Calculated properties

formula & space group & functional & result \\
\hline
La$_{7}$ReBr$_{12}$ & R$\bar{3}$ & r2SCAN+rVV10 & average Bader volume per La atom 24.0 Å^3; average Bader volume per Re atom 36.6 Å^3; average Bader volume per Br atom 41.5 Å^3 \\
BaLaAgS$_{3}$ & Cmcm & r2SCAN+rVV10 & shear elastic modulus 22.2 GPa; Young's modulus 58.3 GPa; ν 0.31; mass per unit volume 5.14 g/cc; K 50.9 GPa; universal anisotropy 2.6 \\